Computed values

Crystal	Symmetry	Case	Functional	Result
SnGeBi2Sb2Te8	-	two-dimensional crystal	GGA-PBEsol	mixing enthalpy ΔH_mix with respect to GeBiSbTe4 and SnBiSbTe4 in the same 2D structure 1.912 meV atom⁻¹
Pb4S2SeTe	#160	(11-20) facet, 4.4 Å slab	r²SCAN	valence band maximum below the vacuum level 5.03 eV